Q: What does PBEsol, from the optical spectrum give for SrZn4Al (#65) (wavelength: 532, thickness: 10)?
A: The Drude plasma frequency is 5.73 eV.